monoclinic Mg6In5Ge [P2/m] by DFT-r2SCAN -> electrons per atom (filled shells, In 5s) 1.5, band centre from the Fermi level (filled shells, In 5s) -5.47 eV, electrons per atom (filled shells, In 5p) 2.8, band centre from the Fermi level (filled shells, In 5p) -3.07 eV, electrons per atom (filled shells, Ge 4s) 1.8, band centre from the Fermi level (filled shells, Ge 4s) -8.01 eV
monoclinic C14H8N6Ni2 [C2/c] by r2SCAN+rVV10 -> electrons per atom (filled shells, H 1s) 0.7, band centre from the valence band top (filled shells, H 1s) -6.12 eV